Computed values

Calculations on Co2LaB2 (I4/mmm) with PBE (remark: doubtful: it includes the strain energy of another functional's geometry) yield a ΔE_f of -0.48 eV/atom. Calculations on Mn2Cr (Fmmm) with rSCAN (remark: doubtful) yield an average DOS within approximately ±0.2 eV of the Fermi level of 1.098 states/eV per atom, an average band velocity magnitude at E_F of 2.946 10⁵ m/s, a degree of spin polarisation around E_F of 53.76 % and a maximum spin magnetic moment on a single atom of 1.604 μ_B.